First-principles data

a Ga2Ca2O5(211) slab (space group Ima2) was studied in DFT (r2SCAN), where its E_surf equals 1.39 J/m^2.
Measurements on TiHfO4 (orthorhombic, Pbcn) find an optical gap of 3.42 eV (nanostructure, nanocrystalline sputtered film, allowed indirect transition, optical transmission). TiHfO4 (space group P2_12_12) was studied in hybrid DFT (HSE06), where its calculated Eg equals 4.34 eV.
a Sn2Cu9Y(210) slab (space group P4/mbm) was studied in DFT (r2SCAN), where its E_surf equals 1.42 J/m^2.
Within DFT (r2SCAN), Nb3Ba4O10 (space group I4/mmm) is found to have a magnetic moment per atom of 0.00 μ_B/atom.
Within DFT (r2SCAN), B2AsP (space group I-42d) is found to have a minimum anti-site pair energy of 2.49 eV.
a SnAu2Lu2(111) slab (space group P4/mbm) was studied in DFT (r2SCAN), where its E_surf equals 1.16 J/m^2.
Al4CaSrO8 (space group Imm2) was studied in DFT (r2SCAN), where its V/N equals 12.7 Å3/atom.
BaFe2Al9 (space group P6/mmm) was studied in DFT (r2SCAN), where its E_form equals -0.27 eV/atom.
GaZnAgTe3 (space group Cm) was studied in r²SCAN+rVV10, where its calculated minimum direct energy gap equals 0.51 eV.
Within DFT (r2SCAN), an In5Sc3(221) slab (space group Cmmm) (remark: on (221), N next to Sc, H to In and Sc) is found to have an E_ads(dissociated NH3, adjacent fragments, r2SCAN) of -1.54 eV.
Within HSE06 with spin-orbit coupling, Na2Au3Bi5 (space group Ibam) is found to have a calculated Eg of 0.00 eV.
Within DFT (PBEsol), a Fe interstitial defect in TiHfN2 (space group R-3m) is found to have a Fe binding energy (one added atom) of -4.81 eV, an effective volume of one added iron atom of 16.4 Å^3 and a Δμ_tot of the cell upon incorporation of a single Fe atom of 0.00 Bohr magnetons.